Formula  Space group  Theory  Result
HfGeS  I4/mmm, tetragonal  r2SCAN  mean Bader charge (Hf) 1.91 e; mean Bader charge (Ge) -0.65 e; mean Bader charge (S) -1.25 e
Mg-Pd-In compound MgPd2In  Cmcm, orthorhombic  r2SCAN  mean Bader charge (Mg) 1.60 e; mean Bader charge (Pd) -1.03 e; mean Bader charge (In) 0.47 e
C17H14CuN3S  P-1, triclinic  r²SCAN+rVV10  mean Bader charge (N) -1.26 e; mean Bader charge (H) 0.06 e; mean Bader charge (Cu) 0.73 e; mean Bader charge (C) 0.13 e; mean Bader charge (S) 0.13 e
francium magnesium cobalt fluoride FrMgCoF6  Imma, orthorhombic  r²SCAN+U  mean Bader charge (Fr) 0.96 e; mean Bader charge (Mg) 1.80 e; mean Bader charge (Co) 2.02 e; mean Bader charge (F) -0.80 e
Mg-Au-Al compound MgAu4Al2  P63/mmc, hexagonal  r2SCAN  mean Bader charge (Mg) 1.64 e; mean Bader charge (Au) -1.35 e; mean Bader charge (Al) 1.88 e
Cu-Au-Ga compound CuAu14Ga  Amm2, orthorhombic  r2SCAN  mean Bader charge (Cu) 0.38 e; mean Bader charge (Au) -0.08 e; mean Bader charge (Ga) 0.72 e
cerium zirconium sulfide Ce2ZrS5  Pnma, orthorhombic  r2SCAN  mean Bader charge (Ce) 1.89 e; mean Bader charge (Zr) 2.19 e; mean Bader charge (S) -1.19 e
rubidium yttrium uranium sulfide Rb2YUS4  P2/m, monoclinic  r²SCAN+rVV10  mean Bader charge (Rb) 0.79 e; mean Bader charge (Y) 2.02 e; mean Bader charge (U) 1.94 e; mean Bader charge (S) -1.39 e